compound	case	functional	remark	d_TS(Ru-Cl), breaking bond [angstrom]	ν‡ (magnitude of the imaginary frequency, fixed slab) [1/cm]	net atomic Bader charges summed over the adsorbate in the transition state [e]	ZPE correction to the forward barrier [eV]
bond scission RuCl₂(CO)₃* → RuCl(CO)₃* + Cl* on Ru/Si-terminated CsCl-structure RuSi(110) bearing 3.1 coadsorbed N(CH₃)₂ per nm²	surface cell area 0.97 nm²	rev-vdW-DF2	the barrier may be too high, as the path starts above the reactants' lowest state; the surface itself rearranges	3.03	63	-1.51	-0.01